Computed values

Task: estimate the hybrid DFT (HSE06) result for the La–F complex (La$_{\mathrm{Hf}}$–F$_{\mathrm{O}}$) in ordered Hf$_{0.5}$Zr$_{0.5}$O$_{2}$ (No. 7) (polar orthorhombic phase, Hf and Zr in alternate (001) planes, charge +1, spin 1/2, on the O site with 1 Hf and 2 Zr at a mean 2.11 Å, about C1 symmetry, nucleus: La with 7 O at 2.29 to 2.98 Å and 1 F at 2.45 Å, part of the defect, 2.32 Å from the atom with the most spin) (remark: a lower, rearranged state exists; the isotropic part lacks core polarization).
Answer: ¹³⁹La isotropic hyperfine coupling constant 111 MHz and b(¹³⁹La) (A∥ = a$_{iso}$ + 2b) 47.8 MHz